r²SCAN+rVV10 gives hexagonal indium tantalum selenide (InTa₃Se₆) (P6₃/mcm) a free-carrier plasma energy without interband screening of 2.73 eV, a lowest principal unscreened plasma frequency of 1.89 eV, a lowest bulk plasmon energy of 0.97 eV, an energy width of the transparent range above the plasmon of 0.65 eV, an αs (opaque sample) of 69 % and a fraction of daylight transmitted by a 10-nm-thick film of 51 %.

r²SCAN+U shifted to the HSE06 gap gives monoclinic CrMgP₂O₇ (C2) a long-wavelength limit of the optical refractive index n∞ of 1.65, an electronic dielectric constant of 2.71, an optical constant n at 589 nm of 1.66, a Δn(λ → ∞) of 0.029, a Δn(589 nm) of 0.031 and an Abbe number of 73.